[r2SCAN meta-GGA] trigonal NiCuAl (No. 164), He_{i} defect (remark: sensitive to the k-mesh): binding energy of a single interstitial He atom = -4.06 eV
[r2SCAN meta-GGA] β-ZrSi (No. 63), He_{i} defect (remark: in a cell of 16 atoms): binding energy of a single interstitial He atom = -3.60 eV, change in cell volume induced by one extra helium atom = 6.8 Å^3
[r2SCAN meta-GGA] tetragonal BaTa4O6 (No. 123), He_{i} defect: binding energy of a single interstitial He atom = -1.42 eV, change in cell volume induced by one extra helium atom = 3.0 Å^3, difference in total cell magnetic moment (with minus without one interstitial He atom) = 0.00 μ_B
[r2SCAN meta-GGA] monoclinic Ti5TaC3 (No. 12), He_{i} defect: binding energy of a single interstitial He atom = -2.32 eV, change in cell volume induced by one extra helium atom = 2.5 Å^3, difference in total cell magnetic moment (with minus without one interstitial He atom) = 0.00 μ_B